DFT results

compound & space group & system & functional & remark & result \\
\hline
Ga$_2$AlAs$_3$ & #20 & - & M06-SX & - & calculated widest gap in the density of states around E$_F$ 1.974 eV; calculated electronic gap between occupied and empty levels 1.974 eV \\
La5CoSn & P4/mmm & Au substituting for Co, 1 in 4 & HISS & - & N(E) within ~0.4 eV of E$_F$ 0.881 states/eV per atom \\
SnGeSe4 & P-42c & - & r2SCAN+D3(BJ) & - & average volume per atom 28.5 Å^3/atom \\
ScAgSnS3 & Cmcm & (010) surface, 20.5 Å film & hybrid DFT (HSE06) & - & calculated energy gap 1.41 eV \\
Mg$_3$AgCu$_2$ (110) surface & #123 & film thickness 8.8 Å & rev-vdW-DF2 & doubtful & N(E) within ~0.2 eV of E$_F$ 0.404 states/eV per atom \\
PrAgPb (10$\bar{1}$0) surface & #186 & film thickness 8.4 Å & DFT-PBEsol & not the ground state & mean nearest-neighbour distance 2.981 Å; extent of the slab's atomic coordinates along the surface normal 7.102 Å; minimum distance between any two atoms 2.882 Å \\
AlB2-type HfB$_2$ & - & - & hybrid DFT (HSE06) & - & N(E) within ~0.4 eV of E$_F$ 0.080 states/eV per atom \\
Ca$_2$CuNiSi$_4$ & #44 & - & DFT-PBEsol & - & volumetric mass density 3.769 g/cm³; mean nearest-neighbour distance 2.482 Å; unit-cell edge length a 3.857 Å; lattice parameter b 21.38 Å; unit-cell edge length c 6.725 Å; average nearest-neighbor distance around Ni (CN = 6) 2.316 Å \\
CaVAs$_2$O$_8$ (100) surface & #12 & film thickness 12.0 Å & HSEsol & - & maximum local spin moment 0.200 μ_B \\
Ti2TaMn & P4/mmm & Mo substituting for Ti, 1 in 16 & PET-OMAD-S (machine-learned potential) & - & ΔE$_{sub}$ 0.15 eV \\
Ba$_2$SbSnP (100) surface & #11 & film thickness 7.4 Å & TM & doubtful: it includes the strain energy of another functional's geometry & γ$_{surf}$ 0.34 J/m² \\
YScFe$_2$CGe$_2$ (010) surface & #8 & film thickness 7.7 Å & hybrid DFT (HSE06) & doubtful & vacuum work function 4.07 eV \\